optB88-vdW//rev-vdW-DF2 run on chd* → cyclo[CH2CHCHCHCHCH]* + H* on the (0001) facet of Ru precovered with 2.9 PF3 per square nanometre, 1.02 nm² cell, chd: 1,3-cyclohexadiene (remark: the same calculation in rev-vdW-DF2 missed its lab check on clean surfaces' barriers; any barrier to entering the layer is left out) finished: energy of the transition state relative to the gas-phase reactant = -2.18 eV
r2SCAN+rVV10//rev-vdW-DF2 run on reaction Rh(EtCp)(chd)* → Rh(chd)* + (EtCp)* on Rh(111) precovered with 10.2 H per nm², 1.57 nm² cell, chd: 1,3-cyclohexadiene (remark: the same calculation in rev-vdW-DF2 missed its lab check on clean surfaces' barriers; any barrier to entering the layer is left out; DFT didn't follow the whole path; the saddle is mainly another motion than the bond's breaking; the slab's lower magnetic state isn't used) finished: energy of the transition state relative to the gas-phase reactant = -1.22 eV